{"formula": "CoFe2Ir6Zr3", "sg": "C2/m", "xc": "LDA+SOC", "electronic density of states near the Fermi level (within about 0.4 eV) [states/eV per atom]": 1.046, "largest local spin magnetic moment μ_spin [Bohr magnetons]": 1.664, "magnitude of the largest atomic orbital magnetic moment [Bohr magnetons]": 0.123}